Calculated properties

Crystal & Case & Method & Remark & Result \\
\hline
V_O with added S near the a-SiO$_2$/a-InGaZnO$_4$ interface & distance from interface 1 into the amorphous SiO$_2$: 0.3 Å & TASK & one site in one model; a metastable level in HSE06; includes a wider rearrangement of the stack; its depth differs with its charge; the same calculation in HSE06 missed its lab check & E(+2/+1) − E$_V$, with E$_V$ of amorphous InGaZnO$_4$ 1.02 eV \\
O-site N near the a-Al$_2$O$_3$/a-InGaZnO$_4$ interface & distance to interface 2 = 0.6 Å, in a-InGaZnO$_4$, nearest neighbors 1 × Al, 1 × Ga, 1 × In & TASK & one site in one model; the glass itself may hold the carrier; includes a wider rearrangement of the stack; not converged with the cell's size; an unsure charge correction; its depth differs with its charge; the same calculation in HSE06 missed its lab check & E(+5/+1) − E$_V$, with E$_V$ of amorphous InGaZnO$_4$ 0.80 eV \\
oxygen interstitial close to the amorphous HfO$_2$/amorphous InGaZnO$_4$ interface & depth 0.8 Å in a-HfO$_2$ from interface 2, q = 0: 1 Hf, 1 In and 1 O neighbours, q = -2: 3 Hf and 1 In neighbours & r²SCAN & one site in one model; a metastable level in HSE06; the same calculation in HSE06 missed its lab check & E(0/-1) − E$_V$, with E$_V$ of amorphous InGaZnO$_4$ 1.30 eV \\